DFT results

As measured, Nb0.6Pd0.4 (alloy, α-Mn type, I-43m) has a density of 10.2 g/cm³. Calculations on Nb<sub>3</sub>Pd<sub>2</sub> (I4/mmm) with DFT-r2SCAN yield a lattice parameter a of 2.794 Å, a c-axis lattice parameter of 21.16 Å, a D<sub>calc</sub> of 9.882 g cm⁻³ and a mean nearest-neighbour distance of 2.794 Å.
Calculations on MgCaAuAg (F-43m) with PET-OMat-S (machine-learned potential) yield a Hill shear modulus of 5.73 GPa, a Young's modulus E in the Hill approximation of 16.56 GPa, a stiffness matrix element C11 of 65.56 GPa, a stiffness matrix element C12 of 42.77 GPa, a stiffness matrix element C44 of 3.48 GPa and a Poisson's ratio (Hill) of 0.445.